Simulation summary

TaTi<sub>2</sub>Co<sub>6</sub> [C222, no. 21] was studied in EAM (force field), where its lowest zone-center optical phonon frequency (negative if imaginary) equals -75.16 cm-1.

Within PBEsol+U, LiCrAsCl [P3m1, no. 156] is found to have a lowest zone-center optical phonon frequency (negative if imaginary) of 99.86 cm-1.

A nanosheet of Mo<sub>2</sub>SSe<sub>3</sub> was studied in PBE, where its lowest zone-center optical phonon frequency (negative if imaginary) equals 112.4 cm-1.

Within RPBE, Li<sub>8</sub>Se<sub>3</sub>O [Pm-3m, no. 221] is found to have a lowest zone-center optical phonon frequency (negative if imaginary) of -140.4 cm-1.

Within PBEsol, Mg<sub>2</sub>CdZnO<sub>4</sub> [R-3m, no. 166] is found to have a lowest zone-center optical phonon frequency (negative if imaginary) of 87.88 cm-1, an average electronic part of the relative permittivity of 4.412 and a polarization-averaged long-wavelength refractive index of 2.100.

AsPTe<sub>3</sub> [C2/m, no. 12] was studied in optB88-vdW, where its lowest zone-center optical phonon frequency (negative if imaginary) equals 38.42 cm-1.

Pb2CGe [P-4m2] was studied in PET-OMAD-S (machine-learned potential), where its lowest zone-center optical phonon frequency (negative if imaginary) equals 49.83 cm-1.

A nanosheet of Ga<sub>2</sub>SeS (in-plane ε<sub>xx</sub> = ε<sub>yy</sub> = +1%) was studied in CHGNet 0.3.0 (machine-learned potential), where its lowest zone-center optical phonon frequency (negative if imaginary) equals -54.49 cm-1.

Within PBEsol, Al2AsSb [Pmn21] is found to have a lowest zone-center optical phonon frequency (negative if imaginary) of 57.22 cm-1.

B5P3As2 [R3m] (+3% uniaxial strain along [0001], other dimensions held) was studied in PBEsol, where its lowest zone-center optical phonon frequency (negative if imaginary) equals 104.4 cm-1, its average electronic part of the relative permittivity equals 9.668, its polarization-averaged long-wavelength refractive index equals 3.109 and its linear birefringence (e-ray index minus o-ray index) equals 0.092.

CoNiCu [I4mm, no. 107] was studied in MACE-MPA-0 (machine-learned potential), where its lowest zone-center optical phonon frequency (negative if imaginary) equals 148.0 cm-1.

Within PET-OMat-S (machine-learned potential), PdNi<sub>3</sub>Ge<sub>4</sub> [Pm, no. 6] is found to have a lowest zone-center optical phonon frequency (negative if imaginary) of 92.91 cm-1.

Within PBEsol, Co2P [Fm-3m] (+0.75% biaxial strain in the (001) plane) is found to have a lowest zone-center optical phonon frequency (negative if imaginary) of 299.2 cm-1.

Within MACE-MPA-0 (machine-learned potential), LiLaSn2O6 [Pmm2] is found to have a lowest zone-center optical phonon frequency (negative if imaginary) of -29.98 cm-1.

wurtzite MgTe [P63mc] (-0.75% biaxial strain in the (0001) plane) was studied in optB88-vdW, where its lowest zone-center optical phonon frequency (negative if imaginary) equals 47.61 cm-1.

Within PBEsol, BaTiO<sub>2</sub>S [Pmm2, no. 25] (under biaxial strain of -2.4% in the (010) plane, other dimensions fixed) is found to have a lowest zone-center optical phonon frequency (negative if imaginary) of -61.64 cm-1.

Within PET-MAD-S 1.6+D3(BJ) (machine-learned potential), SrZnH<sub>2</sub>F<sub>2</sub> [Cmmm, no. 65] is found to have a lowest zone-center optical phonon frequency (negative if imaginary) of -910.4 cm-1.

Within PET-MAD-S 1.6 (machine-learned potential), W<sub>4</sub>GaTe<sub>8</sub> [F-43m, no. 216] is found to have a lowest zone-center optical phonon frequency (negative if imaginary) of 66.96 cm-1.

HfSeS [P-3m1] (-1.5% biaxial strain in the (0001) plane) was studied in PBE+D3(BJ), where its lowest zone-center optical phonon frequency (negative if imaginary) equals 17.60 cm-1.

Within LDA, a nanosheet of BiSbI<sub>6</sub> (in-plane ε<sub>xx</sub> = ε<sub>yy</sub> = +1.6%) is found to have a lowest zone-center optical phonon frequency (negative if imaginary) of 27.05 cm-1.

FeMn<sub>3</sub> [Pm-3m, no. 221] was studied in PBE (remark: doubtful), where its lowest zone-center optical phonon frequency (negative if imaginary) equals 164.5 cm-1.

SnPbS2 [P4/mmm] (+4.5% shear strain between [110] and [001]) was studied in PBEsol, where its lowest zone-center optical phonon frequency (negative if imaginary) equals -89.05 cm-1.

Within PBEsol, wurtzite aluminium nitride (keeping the GaN lattice) is found to have a lowest zone-center optical phonon frequency (negative if imaginary) of 233.2 cm-1, an average electronic part of the relative permittivity of 4.754, a polarization-averaged long-wavelength refractive index of 2.180 and a linear birefringence (e-ray index minus o-ray index) of 0.059. When unstrained AlN (P63mc) is measured, the electronic permittivity is 4.6 and the refractive index is 2.15 (infrared).

Within PBE+D3, diantimony tritelluride (Sb<sub>2</sub>Te<sub>3</sub>) [R-3m, no. 166] (at 2 GPa) is found to have a lowest zone-center optical phonon frequency (negative if imaginary) of 57.66 cm-1.